Compound	Symmetry	Case	Method	Result
ZnAu2MgBa	No. 22	F222 ordered phase	GGA-PBEsol	formation energy per atom -0.54 eV per atom
Cu2SiS3	No. 44	-	r2SCAN meta-GGA	relative energy vs. Cc ordering 11.54 meV/atom
Cd2TaTi3C2	No. 156	lattice fixed to that of Ti3TaIn2C2	PET-MAD-S 1.6 (machine-learned potential)	elastic tensor component C44 66.09 GPa; VRH Poisson's ratio 0.258; longitudinal sound velocity v_l (polycrystalline) 5.381 km s⁻¹; transverse elastic wave velocity in the polycrystal 3.072 km s⁻¹; elastic Debye temperature θ_D 411.5 K
W12MoNb2Ta	No. 69	-	r²SCAN+SOC	density of states N(E) averaged over approximately E_F ± 0.4 eV 0.385 states/eV per atom